Calculated properties

Calculations on the neutral Si self-interstitial in ordered Ge₀.₅Si₀.₅O₂ (No. 20) (24-atom supercell, referenced to the pure elements) with DFT-PBEsol yield a formation energy of 2.56 eV.
Calculations on a neutral missing Ni atom in NiSi₂ (No. 225) (in the nickel-rich limit, using a cell of 24 atoms) with SevenNet-l3i5 (machine-learned potential) yield a formation energy of 1.44 eV.